With PBE0-D3(BJ)//ωB97X-D3(BJ), we obtain for the electron-attachment-induced fragmentation of vapor-phase SnF(NH2)3 into Sn(NH2)3⁻ and neutral F (remark: not checked against measurements) a thermochemical onset at 0 K of 2.97 eV.
Calculations on F on O's site in amorphous In-Ga-Zn oxide (In:Ga:Zn = 2:2:1) (Fermi level at the conduction band minimum, against ½F2 and ½O2) with HISS (remark: a learned potential made the glass; not checked against measurements; some sites trap no further electrons; some of its traps are shallow in r2SCAN, and may ionise in a larger cell) yield a σ(E_f) over sites, q = -1 of 0.46 eV.